Computed values

With PET-OMAD-S (machine-learned potential), we obtain for Pb<sub>2</sub>SSe (R-3m) ((11-20) in-plane biaxial strain of +3%) a lowest optical phonon at the zone centre (negative if imaginary) of -35.97 cm⁻¹.
Calculations on Ag<sub>2</sub>TaNbO<sub>6</sub> (R-3) with SevenNet-l3i5 (machine-learned potential) yield a lowest optical phonon at the zone centre (negative if imaginary) of -126.5 cm⁻¹.
Calculations on PbGeC2 (P-4m2) with DFT (PBE) yield a lowest optical phonon at the zone centre (negative if imaginary) of 128.2 cm⁻¹.
With DFT (PBE), we obtain for L12 Pd<sub>3</sub>Au (+2% biaxial strain in (110), no Poisson relaxation) a lowest optical phonon at the zone centre (negative if imaginary) of 104.5 cm⁻¹.